NaZr$_2$AsTe$_2$ (#166)
functional: MS0
density of states within about 0.4 eV of the Fermi level: 0.289 states/eV per atom

Co3Ga3Ge (R-3m), neutral Ge vacancy, 28-atom cell
functional: HSE06
density of states within about 0.4 eV of the Fermi level: 0.282 states/eV per atom
spin polarisation near the Fermi level: 11.76 %
net spin moment of the cell: 6.019 μB
largest spin moment on one atom: 0.676 μB

Co$_2$Pt$_3$Ni$_4$ (#12)
functional: r2SCAN
density of states within about 0.4 eV of the Fermi level: 0.882 states/eV per atom
spin polarisation near the Fermi level: -67.00 %
largest spin moment on one atom: 2.068 μB

NiAs-type cobalt monoantimonide
functional: r²SCAN-L
density of states within about 0.4 eV of the Fermi level: 0.712 states/eV per atom

Nb24Te7Br (Pmmm), middle pair
functional: HSE06
density of states within about 0.4 eV of the Fermi level: 0.456 states/eV per atom

HfRuCoAl (#216), $\mathrm{Sn_{Al}}$, 1 in 8
functional: r2SCAN
density of states within about 0.4 eV of the Fermi level: 0.366 states/eV per atom

ordered InAs$_{0.25}$Sb$_{0.75}$ (#2), neutral $\mathrm{Sb_{As}}$, 32-atom cell
functional: LDA
density of states within about 0.4 eV of the Fermi level: 0.556 states/eV per atom

MgMnSi (#129), neutral $\mathrm{V_{Mn}}$, 24-atom cell
functional: r2SCAN
density of states within about 0.4 eV of the Fermi level: 0.477 states/eV per atom
spin polarisation near the Fermi level: -10.80 %
net spin moment of the cell: 18.7 μB
largest spin moment on one atom: 3.149 μB

eta2-AlCu, $\mathrm{Ga_{Cu}}$ (site 2 of 3), 20% Ga
functional: PBEsol+D3(BJ)
density of states within about 0.4 eV of the Fermi level: 0.292 states/eV per atom

Ti$_2$Nb$_2$C$_3$ (#2), neutral $\mathrm{Ti_{Nb}}$, 28-atom cell
functional: PBEsol
density of states within about 0.4 eV of the Fermi level: 0.392 states/eV per atom

Y$_2$Pt$_5$Cu$_5$ (#47), neutral $\mathrm{V_{Pt}}$ (next to 4 Cu, 5 Pt and 3 Y), 24-atom cell
functional: v2-sregTM
density of states within about 0.4 eV of the Fermi level: 0.378 states/eV per atom

Sc3Zr3MnSb2 (P-62m), Re substituting for Mn, 25% Re
functional: r²SCAN+rVV10
density of states within about 0.4 eV of the Fermi level: 0.839 states/eV per atom
spin polarisation near the Fermi level: 25.36 %
net spin moment of the cell: 8.249 μB
largest spin moment on one atom: 3.178 μB

BaSr3Zn8Al2Sn6 (Fmm2)
functional: HSE06
remark: doubtful
density of states within about 0.4 eV of the Fermi level: 0.177 states/eV per atom

Ca$_2$Rh$_3$As (#166), $\mathrm{Au_{Rh}}$, 1 in 12
functional: SOGGA
density of states within about 0.4 eV of the Fermi level: 0.518 states/eV per atom

La$_5$CoSn (#123)
functional: PBEsol
density of states within about 0.4 eV of the Fermi level: 1.188 states/eV per atom

Sc$_5$P$_4$O (#79)
functional: LDA
density of states within about 0.4 eV of the Fermi level: 0.221 states/eV per atom

Zr$_6$Sn$_2$O (#128), neutral $\mathrm{Sn_{Zr}}$ (14-fold site), 36-atom cell
functional: HSE12
density of states within about 0.4 eV of the Fermi level: 0.469 states/eV per atom

Ti$_4$Pd$_5$Zn (#123), $\mathrm{Ni_{Pd}}$ (site 3 of 3), 1 in 20
functional: PBEsol
density of states within about 0.4 eV of the Fermi level: 0.978 states/eV per atom
largest spin moment on one atom: 0.231 μB

V$_5$Ga$_2$Si (#69)
functional: HISS
density of states within about 0.4 eV of the Fermi level: 0.360 states/eV per atom

SrInB$_2$O$_6$ (#148), $\mathrm{Ge_{B}}$, 1 in 8
functional: r²SCAN+SOC
density of states within about 0.4 eV of the Fermi level: 0.435 states/eV per atom

Mo$_{12}$PtGe$_3$ (#47), neutral $\mathrm{V_{Mo}}$ (site 3 of 5), 32-atom cell
functional: r2SCAN
density of states within about 0.4 eV of the Fermi level: 0.636 states/eV per atom

Zr$_2$AuAl$_2$ (#12), $\mathrm{Ag_{Au}}$, 1 in 6
functional: HISS
density of states within about 0.4 eV of the Fermi level: 0.395 states/eV per atom

Sr$_3$CuSn$_3$ (#2), $\mathrm{Ca_{Sr}}$ (14-fold site), 1 in 12
functional: r²SCAN+D3(BJ)-ATM
density of states within about 0.4 eV of the Fermi level: 0.306 states/eV per atom

Au$_3$Cu$_2$Ge (#123), $\mathrm{As_{Ge}}$, 1 in 4
functional: r²SCAN-L
remark: doubtful
density of states within about 0.4 eV of the Fermi level: 0.334 states/eV per atom

La$_2$Zn$_2$In (#127), neutral $\mathrm{La_{i}}$, 30-atom cell
functional: HSE06
density of states within about 0.4 eV of the Fermi level: 0.618 states/eV per atom

LaIrZn (#62), neutral $\mathrm{La_{Ir}}$, 24-atom cell
functional: HSE06
density of states within about 0.4 eV of the Fermi level: 0.468 states/eV per atom

A15 Mo$_3$Ir
functional: PBEsol
density of states within about 0.4 eV of the Fermi level: 1.039 states/eV per atom

Ru$_7$CuAl$_6$ (#123)
functional: HSE06
density of states within about 0.4 eV of the Fermi level: 0.685 states/eV per atom

Ti$_4$Ir$_2$Co (#166), neutral $\mathrm{V_{Ti}}$ (7-fold site), 28-atom cell
functional: BEEF-vdW
density of states within about 0.4 eV of the Fermi level: 0.915 states/eV per atom
spin polarisation near the Fermi level: 2.53 %
largest spin moment on one atom: 0.354 μB

Sc$_3$Ir$_2$CoSn$_3$ (#189)
functional: HSE12s
density of states within about 0.4 eV of the Fermi level: 0.280 states/eV per atom
spin polarisation near the Fermi level: -9.16 %
largest spin moment on one atom: 1.409 μB

CaAu$_4$P$_2$ (#136)
functional: PBEsol
density of states within about 0.4 eV of the Fermi level: 0.211 states/eV per atom

TiMo$_5$Al$_2$ (#115)
functional: HSE06
density of states within about 0.4 eV of the Fermi level: 0.418 states/eV per atom